Calculated properties

At the r²SCAN level, Co$_3$WB$_4$ (Pm, No. 6) shows a maximum local moment m$_{max}$ of 0.85 μB, a J$_s$ of 0.00 T, a Fermi-level spin polarization magnitude of 0.0 % and an energy by which FM order is favored over the best competing order of -12.4 meV per magnetic atom.